a freestanding Hf₀.₅Zr₀.₅O₂ membrane with (110) faces and 8 cation layers, derived from the monoclinic P21/c polymorph (cations ordered in alternating Hf and Zr planes, 2 H₂O per surface, in-plane cell area 38 Å²) was studied in one-shot HSE06 on r2SCAN+rVV10 orbitals and geometries (remark: not checked against measurements), where its E_rel w.r.t. monoclinic P21/c bulk and H₂O(g) at 0 K equals 52.6 meV per cation and its parent bulk phase energy with the monoclinic (P21/c) bulk set to zero equals 0.1 meV per cation.
Within HSE06 on r2SCAN+rVV10 geometries, a free-standing (100) film of 2 cation layers cut from polar orthorhombic (Pca21) ZrO2 (polar axis c, with 2 H2O taken up on each face per 26 Å² cell) (remark: not checked against measurements) is found to have an E_rel w.r.t. monoclinic P21/c bulk and H₂O(g) at 0 K of 55.9 meV per cation and a parent bulk phase energy with the monoclinic (P21/c) bulk set to zero of 62.7 meV per cation.